Simulation summary

crystal & case & method & remark & log10 of the net rate per site in s⁻¹, ignoring competing reactions (150 °C) & log10 of the net rate per site in s⁻¹, ignoring competing reactions (250 °C) & log10 of the net rate per site in s⁻¹, ignoring competing reactions (350 °C) \\
\hline
amorphous SiO2 surface with an OH density of 4.1 nm⁻² & reaction Ru(tmm)(CO)3 → Ru(tmm)(CO)2* + CO (Ru(tmm)(CO)3 = tricarbonyl(trimethylenemethane)ruthenium) at a full inhibitor layer of HCOOH (bound by HCOOH + OH* → CHO2* + H2O; 4.1 per nm²), less one molecule per cell,, 1.45 nm² cell, gas at 10 Pa & transition-state theory on rev-vdW-DF2//r2SCAN+rVV10 & not checked against measurements; one patch of a glass that a learned potential made; the slab has a lower form; with estimated vibrations & -19.0 & -15.7 & -13.5 \\